Task: estimate the optB88-vdW result for MgZn5O6 (R3) (at a pressure of 4 GPa).
Answer: calculated band gap 1.40 eV

Task: estimate the HSE06@PBE result for In3Al3PAs5 (Cm) (ε_[001] = -4.5%, uniaxial).
Answer: calculated band gap 1.31 eV

Q: What does TPSS give for Sr2PbTi3O9 (P4/mmm) (at a pressure of 16 GPa)?
A: The calculated band gap is 2.02 eV.

Task: estimate the HSE06@PBE result for Ba2BiSbO6 (R-3).
Answer: calculated band gap 2.87 eV

Task: estimate the HSE06@PBE result for WMoS3Se (P3m1) (+1% biaxial strain parallel to (0001)).
Answer: calculated band gap 1.18 eV

Task: estimate the PBE0 result for cubic K3Bi (ε_[110] = +1%, uniaxial).
Answer: calculated band gap 1.36 eV

Q: What does LDA give for In4B3P7 (Cm) (on the lattice of Ga4B3P7)?
A: The calculated band gap is 0.00 eV.

Q: What does HSE06 give for 2H delafossite CuAlO2 (ε_[0001] = -1.5%, uniaxial)?
A: The calculated band gap is 3.67 eV.